HISS run on regular Al atom (as a self-trapping site) near the interface of amorphous Al2O3 on amorphous InGa3Zn2O8, 1.8 Å into the amorphous Al2O3 from interface 1, at a site bonded to 4 O, Fermi level at the VBM of amorphous InGa3Zn2O8 (remark: one site in one model; not checked against measurements) finished: formation energy from the neutral site as built (charge 0) = 0.00 eV
r2SCAN-D4/SMD//B3LYP-D4 run on the aqueous cleavage of the Mo-O bond of MoO2(OH)-OMoO2OH (a cluster model of MoO3) by HF2⁻, 3 further explicit waters, etchant at 1 mol/L, a path on which the metal first binds the new group (remark: this method missed its lab check; includes the metal's uptake of water; the metal may hold too few waters; forms with a further bridge, which can be much lower, were left out) finished: Gibbs energy of the product complex relative to the separated reactants (25 °C) = -51.0 kJ/mol
GGA-PBEsol run on Sr-Zr codoped zincblende AlN with 4.17% and 4.17% of the cations replaced, respectively, σ = 0, single SQS configuration, Al44Sr2Zr2N48 (remark: not checked against measurements) finished: lattice constant a = 4.446 Å
HSE06-D3(BJ)//r2SCAN+rVV10 run on a-SiO2 (1.4 free OH nm⁻²), etch step (*O)3Si(OH) + HCl(g) → (*O)2SiCl(OH) + *OH (HCl breaking the Si-O back bond), Si site with initial Si-O bond lengths of 1.62, 1.63, 1.65 and 1.66 Å, cleavage of the 1.66 Å bond, 1.45 nm² surface cell (remark: r2SCAN+rVV10 missed its lab check on barriers; one patch of a glass that a learned potential made; one site of one small amorphous model; the surface is metastable, as it has a lower form) finished: activation barrier (from the adsorbed state) = 0.84 eV, transition-state energy (relative to the separated reactants) = 0.45 eV, reverse barrier = 1.92 eV
HSE run on N on O's site near the interface of SiO2 on Si(001), Si side of interface 2, 0.3 Å in, site bound to 2 Si (remark: one site in one model) finished: net spin moment (charge state 0) = 1 μB, length of the N atom's shortest bond, to Si (charge state 0) = 1.640 Å, intrinsic atomic orbital (IAO) charge of the N atom (charge state 0) = -1.02 e, largest Hirshfeld spin of one atom, on N (charge state 0) = 0.28 μB
GGA-PBEsol run on Al3Sc (Pm-3m), randomly placed interstitial B atoms, 12.0 per 100 lattice sites finished: shortest distance from B to the nearest B = 1.72 Å, shortest distance from B to the nearest Sc = 2.17 Å, shortest distance from B to the nearest Al = 2.03 Å, shortest distance from Sc to the nearest Sc = 3.42 Å, shortest distance from Sc to the nearest Al = 2.63 Å, shortest distance from Al to the nearest Al = 2.71 Å
TASK on r2SCAN+rVV10 geometries run on polar o-phase (Pca21) Hf0.5Zr0.5O2 (111) layer between two grounded Pt (111) contacts, 6 cation planes thick, ordered alloy, fcc Pt strained to fit the film, abrupt single-domain model, polarization counted from cubic fluorite, with Al in place of all the outermost cations and 1/2 O removed for each outermost cation at its top interface, polarized away from the top interface (remark: not checked against measurements; an electrode reconstructed) finished: out-of-plane electric field in the film (negative if it opposes the polarization) = -0.8 MV/cm
r2SCAN+rVV10 run on H-covered AlN(0001), reaction H2O(g) + H* → OH* + H2(g) (exchange with a surface group; the molecule's H atom bonds to the surface group's H atom, and the rest of the molecule stays on the surface) at a surface Al atom, H on three top atoms in four, 1.00 nm² cell (remark: not checked against measurements; a higher saddle may lie on the way; the saddle covers only a later part of the step; the saddle covers only part of the step; the saddle may be that of another motion) finished: reverse barrier (from the adsorbed products) = 0.10 eV
r²SCAN run on β-gallium sesquioxide, vanadium dopant on a gallium site, q = +2 defect at the Ga(oct) position finished: distance from V to O (the 5th to 6th nearest O) = 2.10 Å, stretching force constant between V and O (the 5th to 6th nearest O) = -0.7 eV/Å²
r2SCAN+rVV10 run on TMSCl adsorbed on the clean Re(0001) surface, non-dissociative adsorption, θ = 0.95 nm⁻² (remark: this method missed its lab check; at best metastable, as a reacted form is lower in r2SCAN+rVV10) finished: adsorption energy (negative if bound) = -0.84 eV
r2SCAN ΔSCF on r2SCAN+rVV10 geometries run on β-Si3N4 (0001) surface without adsorbates, O atom (bonded to C, and to Si of the surface; one of 2 alike) of intact adsorbed CO2, surface concentration Γ = 0.67 nm⁻² (remark: its lab check passed, but had no case like this; the surface is metastable, as it has a lower form) finished: core-level O 1s binding energy (from the vacuum level of the adsorbate-free surface, calibrated to one measured line) = 539.03 eV
HISS run on V_O with added H near the a-HfO2/a-SiO2 interface, z = 2.0 Å into amorphous HfO2, with z = 0 at interface 1 (remark: one site in one model; the glass itself may hold the carrier; includes a wider rearrangement of the stack; the same calculation in HSE06 missed its lab check) finished: transition level above valence band of amorphous HfO2 (+1/-1) = 5.42 eV, transition level above valence band of amorphous HfO2 (-1/-3) = 5.68 eV
r²SCAN run on gallium zinc oxide (amorphous, 1 Ga per 5 Zn), O vacancy holding one H (charge 0; as H on metal; the missing O was bonded to 2 Ga and 1 Zn; nearest metals Ga at 1.8 Å, Ga at 1.8 Å, Zn at 1.9 Å, Zn at 3.3 Å and Zn at 3.4 Å) (remark: not checked against measurements; a learned potential made the glass; it may ionize in a larger cell; this form is never the stable one in HSE06) finished: standard deviation of the whole ESR pattern from In, Ga and H hyperfine splittings = 116.0 mT, standard deviation of the whole ESR pattern from In, Ga and H hyperfine splittings (without the nucleus that adds most) = 3.1 mT, participation ratio of the spin (as a share of a cell of about 150 atoms) = 0.031
r²SCAN run on cubic boron nitride, nearest-neighbor C_B–H_i pair, charge -2, C1 but nearly Cs symmetry, local vibrational mode: the 2nd highest of 3, a bend or wag of H across its bond to C finished: share of the mode's kinetic energy (on the defect's H) = 0.90, share of the mode's kinetic energy (on an N 1.47 Å from the defect's C, the higher in share of 2 such) = 0.04, share of the mode's kinetic energy (on an N 1.47 Å from the defect's C, the lower in share of 2 such) = 0.03, angle of the motion from a ⟨110⟩ direction (for the defect's H) = 3 degrees
r²SCAN run on zinc-blende SiGe (F-43m), nearest-neighbor V_Si–H_i pair, ordered alloy, total magnetic moment 0 μB for q = +1 and 1 μB for q = 0 (remark: one charge would lose its carrier to a band; this method missed its lab check) finished: transition level above valence band (+1/0) = -0.03 eV, transition level below conduction band (+1/0) = 0.80 eV
rev-vdW-DF2 run on ZrSSe on SnS2 with the S plane at the interface (S-Zr-Se upward), AbC AbC stacking, stacking listed bottom to top, anions in uppercase, layers strained to a common in-plane lattice constant (remark: not checked against measurements) finished: theoretical band gap = 0.43 eV
RPBE ΔSCF on r2SCAN+rVV10 geometries run on Ru(0001) fully covered with fcc-site H, N atom (in a molecule with no bond to the surface; bonded to 2 C and Hf; one of 3 alike) of intact adsorbed HfCp(NMe2)3, surface concentration Γ = 0.99 nm⁻² (remark: its lab check passed, but had no case like this; at best metastable, as a reacted form is lower) finished: core-level N 1s binding energy (from the Fermi level, calibrated to one measured line) = 397.30 eV
HSE run on tetragonal SrTiO3 (I4/mcm), Ag on Ti's site, charge -2, spin 1/2, about Ci symmetry, nucleus: Ti with 6 O at 1.80 to 2.02 Å, 3.89 Å from the atom with the most spin, mean of 2 alike (remark: not checked against measurements; some of the distortion may be the host's own) finished: quadrupole coupling eQVzz/h of ⁴⁷Ti = -31.2 MHz, field-gradient asymmetry η = 0.62
PBE0-D3(BJ)/SMD//B3LYP-D4 run on aqueous-phase scission of the silicon–oxygen bond in SiF3-OSi(OH)3 (a molecular model for SiO2) by the F⁻ ion, associative pathway, 2 additional explicit waters, etchant concentration 1 mol/L (remark: this method missed its lab check; no saddle was found, so a constrained structure stands in for it) finished: Gibbs energy of the first transition state relative to the separated reactants (Si-F forms, 25 °C) = 1.7 kJ/mol
PBEsol on r2SCAN geometries run on zirconium disilicide (ZrSi2) (Cmcm), Sb solute, chemical-potential range limited by precipitation of the pure elements or by vacancies forming spontaneously, without other compounds as competing phases (remark: not checked against measurements) finished: equilibrium activation energy of diffusion as an interstitial, from its most stable site (Zr-rich) = 6.41 eV, equilibrium activation energy of diffusion as an interstitial, from its most stable site (Si-rich) = 5.27 eV
r2SCAN+rVV10 run on hydroxylated alpha-Al2O3 (0001) surface with 15.3 bridging OH groups per square nanometre, reaction (O)2AlMe* + H2O → (O)2Al(OH)* + CH4 (co-reactant's ligand exchange; following O-H* + AlMe3 → O-AlMe2* + CH4 and then O-H* + O-AlMe2* → (O)2AlMe* + CH4; the grafted Al is bonded to two O and one OH of the surface), slab model with a 1.37 nm² lateral cell finished: H-C distance at the transition state (a bond that the reaction forms) = 1.42 Å, Al-O distance at the transition state (a bond that the reaction forms) = 2.00 Å, O-H distance at the transition state (a bond that the reaction breaks) = 1.19 Å, Al-C distance at the transition state (a bond that the reaction breaks) = 2.30 Å, lower bound on the transition state's imaginary frequency = 979 cm-1
r²SCAN run on ZrSiO4 (I41/amd), F on O's site next to a vacancy of O, charge +1 (remark: such values missed their lab check; the frozen core may make Si's shifts 10 to 20% too large) finished: initial-state Si 2p binding-energy shift from the perfect crystal (one atom 0.9 Å from the defect's centre) = 0.42 eV
BEEF-vdW on rev-vdW-DF2 geometries run on hydroxylated rutile SnO2(110), with 4.7 terminal OH and 4.7 bridging OH per nm², ordered monolayer of the silanetriol C6H8O3Si (O-H* + R-Si(OH)3 → O-Si(OH)2R* + H2O, R = phenyl), 4.66 molecules per nm², 2 per cell (remark: this kind of calculation missed its lab check; sensitive to the slab's thickness; such changes were mostly too negative; the silanes aren't cross-linked; includes a rearrangement of the surface; may be far off, as the layer closes the slab's gap) finished: change in work function on coating (the step in the vacuum level, with no band bending) = -0.57 eV
LAK with a full core hole on r2SCAN geometries run on amorphous In-Ga-Zn oxide (In:Ga:Zn = 2:1:2), O atom (neighbours In at 2.06 Å (which has 6 O), In at 2.08 Å (4 O), In at 2.16 Å (5 O)), defect-free, quenched sample 7, 1 eV broadening, energy scale calibrated to ZnO's measured peak (remark: not checked against measurements; a learned potential made the glass) finished: peak cross-section of the O K-edge absorption (1st of 3 peaks) = 0.92 Mb, peak cross-section of the O K-edge absorption (2nd of 3 peaks) = 0.83 Mb, peak cross-section of the O K-edge absorption (3rd of 3 peaks) = 0.60 Mb
PW6B95-D3(BJ)//ωB97X-D3(BJ) run on WOF4 + BCl3 → WOClF3 + BCl2F (gas-phase ligand exchange) (remark: not checked against measurements) finished: transition-state enthalpy at 298 K (relative to the separated reactants, singlet path, step 2 of 2) = 15.1 kJ/mol
r²SCAN run on a-InGaZnO4 (low density, 5.53 g/cc), O atom (bonded to 2 In, 1 Ga and 1 Zn; 2.79 Å from the defect) at two interstitial H from a split H2 (charge 0; as one H on metal and a hydroxyl; the metals nearest to either H are Zn at 1.6 Å, Ga at 2.4 Å, Zn at 2.5 Å, Ga at 2.6 Å and Zn at 2.7 Å) (remark: such values missed their lab check; a learned potential made the glass) finished: quadrupole coupling C_Q of ¹⁷O = 1.84 MHz, field-gradient asymmetry η = 0.45
RPBE//r2SCAN+rVV10 run on Si(100)-(2×1), with one NH2 and one H on each dimer, and every NH2 on the same side of the row, etch step (*Si)2(*SiH)Si(NH2) + HCl(g) → (*Si)2(*SiH)SiCl + NH3(g) (HCl replacing NH2), 1.18 nm² cell (remark: r2SCAN+rVV10 missed its lab check on barriers; a higher saddle may lie on the way; the saddle covers only a later part of the step) finished: transition-state energy (relative to the separated reactants) = 0.07 eV
DFT-LDA run on AlN, layered hexagonal, buckling suppressed by constraint, cation-site dopants In (8.33%) and Lu (8.33%), σ = 0, single SQS configuration, Al40In4Lu4N48 (remark: the same calculation in HSE06 missed its lab check) finished: theoretical band gap (counting any defect levels) = 2.59 eV
r2SCAN+rVV10 run on fluorinated monoclinic HfO2(-111), with 18.3 F per nm², etch step *HfF4 + *O + HF(g) + HF(g) → *HfF4-F + *O-H + HF(g) (HF splitting its H-F bond over HfF4 and O, with a second HF as the proton's relay), at a site where one Hf atom starts bonded to O at 1.96, O at 1.98, O at 2.22, F at 2.01, F at 2.05, F at 2.14, F at 2.34 Å, 1.31 nm² cell (remark: not checked against measurements; the surface is metastable, as it has a lower form) finished: activation barrier (from the adsorbed state) = 1.26 eV, transition-state energy (relative to the separated reactants) = -0.11 eV
rev-vdW-DF2 run on atomic B on the stepped Rh(211) surface, 1.4 B atoms/nm², most stable site finished: vibrational frequency of B in the fixed host (lowest of three modes) = 287 cm⁻¹, vibrational frequency of B in the fixed host (middle of three modes) = 567 cm⁻¹, vibrational frequency of B in the fixed host (highest of three modes) = 581 cm⁻¹
r²SCAN run on boron diffusion along the CSL heterointerface of Mo(110) and β-phase Si3N4(0001), coincidence-site match of 15:2 surface cells, θ = 19.5°, Si3N4 strain 3.6%, 1.5% (remark: this method missed its lab check; an idealized interface) finished: energy of the substitutional B above the most stable state of B there = 0.68 eV
r2SCAN+rVV10 run on substrate-free ZrO2 film with a thickness of 6 cation layers, cut parallel to the (001) plane of the polar Pca21 crystal, polar axis ∥ c, per 1×2 cell of 53 Å²: 2 OH⁻ on the positive face, 2 H⁺ on the negative face, 1 Mg-for-Zr substitutions, 1 O vacancy, with Mg in the surface cation layer at the positive end of the polarization (remark: not checked against measurements; the doped film is only metastable; includes a lasting rearrangement of the host) finished: solution energy (taking up rock-salt MgO and giving off monoclinic ZrO2) = 0.443 eV per Mg